DFT results

formula; space group; system; method; volume [Å³/atom]
Zn2CrS4; P21/m; -; r2SCAN+rVV10; 19.2
Co4MnO8; P21/c; -; r2SCAN meta-GGA; 8.6
triclinic Au₅Ge₂As₃; P-1, #2; without spin polarization; r2SCAN+rVV10; 20.6
Mn2Au3Si; P21; -; r2SCAN meta-GGA; 15.5
orthorhombic SiNH; Pmn2₁, #31; -; r2SCAN meta-GGA; 11.5
orthorhombic KLaNiN₂; Pnma, #62; -; r2SCAN meta-GGA; 19.0
tetragonal Al₂GeSb₂; P-42m, #111; -; r2SCAN+rVV10; 27.9
orthorhombic LaRhSiO₅; P2₁2₁2₁, #19; without spin polarization; r2SCAN meta-GGA; 12.0
triclinic MgZnGa₂O₅; P1, #1; without spin polarization; r2SCAN+U; 10.9
Fe2HfSe4; C2/c; -; HSE06+D3; 22.4
monoclinic Cr₄SeS₅; C2, #5; -; r2SCAN+rVV10; 17.3
triclinic Be₄AlO₄N; P1, #1; -; r2SCAN meta-GGA; 7.6
orthorhombic NdFeTe₃; Cmcm, #63; -; r2SCAN+rVV10; 26.6
orthorhombic NbSeO₄; Pmm2, #25; -; r2SCAN+rVV10; 16.8
tetragonal Nb₃Mo₂C; P4/nmm, #129; without spin polarization; r2SCAN meta-GGA; 15.1
hexagonal ZrOsSi; P-62m, #189; -; r2SCAN meta-GGA; 15.9